Simulation summary

detachment of acac from SiH₃ in SiH₃OC(CH₃)(CHC(CH₃)(O))* on Ni(111), with both fragments remaining adsorbed, acac: acetylacetonate by harmonic transition-state theory on optB88-vdW//rev-vdW-DF2 (remark: the same calculation in rev-vdW-DF2 missed its lab check on barriers; the path may rise further; it probably has a faster way to split; only an estimate, as no saddle converged) => log10 of the backward rate constant in s⁻¹ (300 °C, per site at unit coverages) -0.8, log10 of the reaction probability per collision from the gas (300 °C) 0.0
NH₃* + F* → NH₂* + HF* on Mo(321) predosed to 7.2 F per nm², 1.11 nm² cell by harmonic transition-state theory on optB88-vdW//rev-vdW-DF2 (remark: the same calculation in rev-vdW-DF2 missed its lab check on clean surfaces' barriers; an adsorbed state may be short-lived) => log10 of the backward rate constant in s⁻¹ (300 °C, per site at unit coverages) 9.9
the reaction AlClI3* → AlI3* + Cl* on Al-terminated θ-CuAl2(001) by harmonic transition-state theory on rev-vdW-DF2 (remark: this method missed its lab check on barriers; no saddle was found on the path) => log10 of the backward rate constant in s⁻¹ (300 °C, per site at unit coverages) 11.0
step in which adsorbed Al(C₂H₅)₃ and adsorbed IrF₆ react to give adsorbed Al(C₂H₅)₃F and adsorbed IrF₅ on Al/Ir-terminated IrAl(110) by harmonic transition-state theory on RPBE//rev-vdW-DF2 (remark: a bond is so stretched that an adsorbate may be little more than its pieces; the barrier may be far too high, as the path may not begin at the reactant's lowest pose; only an estimate, as no saddle converged) => log10 of the backward rate constant in s⁻¹ (300 °C, per site at unit coverages) -13.7
NbCl₂* → NbCl* + Cl* on the Si-terminated NbSi₂(10-12) surface by harmonic transition-state theory on rev-vdW-DF2 (remark: this method missed its lab check on barriers; the saddle has no imaginary mode on a rigid slab) => log10 of the backward rate constant in s⁻¹ (300 °C, per site at unit coverages) 8.6
loss of one O atom from adsorbed O₃ to the Ru(0001) surface, leaving O₂* and O*, at an oxygen precoverage of 5.9 atoms per nm², 1.02 nm² cell by harmonic transition-state theory on optB88-vdW//rev-vdW-DF2 (remark: the same calculation in rev-vdW-DF2 missed its lab check on clean surfaces' barriers; no saddle, as the path falls straight to the products; may be too fast, as any rise to the separated fragments isn't counted; a reactant or product has no intact minimum) => log10 of the backward rate constant in s⁻¹ (300 °C, per site at unit coverages) -7.8
*CH₂CHCHC → *CHCHCHC + *H on t-WSi₂(112) (tetragonal phase, Si-terminated) by harmonic transition-state theory on RPBE//rev-vdW-DF2 => log10 of the backward rate constant in s⁻¹ (300 °C, per site at unit coverages) 3.9
CH₃C(CH₂)CH₃ transfer from adsorbed Ta(CH₃C(CH₂)CH₃)Cl₄ to the Al-terminated Al₃Ta(110) surface to leave adsorbed TaCl₄ by harmonic transition-state theory on optB88-vdW//rev-vdW-DF2 (remark: the same calculation in rev-vdW-DF2 missed its lab check on barriers; the program warned about an electronic state) => log10 of the backward rate constant in s⁻¹ (300 °C, per site at unit coverages) 0.8
H loss from PH₂* to give PH* and H* on the Si-terminated (10-11) facet of hexagonal-phase MoSi₂ by harmonic transition-state theory on RPBE//rev-vdW-DF2 (remark: the saddle is mainly another motion than the bond's breaking) => log10 of the backward rate constant in s⁻¹ (300 °C, per site at unit coverages) 7.3
SiFI₃* → SiI₃* + F* on the Si-terminated NiSi₂(111) surface by harmonic transition-state theory on RPBE//rev-vdW-DF2 (remark: the path may rise further; only an estimate, as no saddle converged) => log10 of the backward rate constant in s⁻¹ (300 °C, per site at unit coverages) -0.2, log10 of the reaction probability per collision from the gas (300 °C) -12.1
the reaction Ti(NH)I4* → TiI4* + NH* on N/Ti-terminated TiN(100) by harmonic transition-state theory on optB88-vdW//rev-vdW-DF2 (remark: the same calculation in rev-vdW-DF2 missed its lab check on barriers; an adsorbed state has a lower form, perhaps behind a barrier; the saddle has no imaginary mode on a rigid slab; a lower minimum than the products' lies just after the saddle) => log10 of the backward rate constant in s⁻¹ (300 °C, per site at unit coverages) 11.4
breakup of surface-bound N₂ into 2 adsorbed N on TaSi₂(10-12) terminated by Si by harmonic transition-state theory on optB88-vdW//rev-vdW-DF2 (remark: the same calculation in rev-vdW-DF2 missed its lab check on barriers; the surface itself rearranges) => log10 of the backward rate constant in s⁻¹ (300 °C, per site at unit coverages) -17.1